BaPb<sub>2</sub>Co<sub>3</sub>Ge<sub>3</sub>O<sub>12</sub> (P6<sub>3</sub>) was studied in r2SCAN+U (remark: the magnetic order is undecided), where its net spin moment equals 0.00 μ_B/atom. Within r2SCAN+U, FeSbO4 (Pbcn) is found to have a net spin moment of 0.00 μ_B/atom. MgHfAgB<sub>3</sub> (P-3m1) was studied in DFT-r2SCAN, where its ρ<sub>calc</sub> equals 7.92 g/cc, its energy above the lowest-energy combination of other phases equals 52 meV per atom, its atomisation energy per atom equals 5.49 eV/atom and its electronic DOS g(E<sub>F</sub>) equals 0.14 per eV per atom. Fe2GaAl2Te2 (P-3m1) was studied in DFT-r2SCAN, where its ρ<sub>calc</sub> equals 5.39 g/cc, its energy above the lowest-energy combination of other phases equals 94 meV per atom, its atomisation energy per atom equals 3.69 eV/atom and its electronic DOS g(E<sub>F</sub>) equals 0.29 per eV per atom.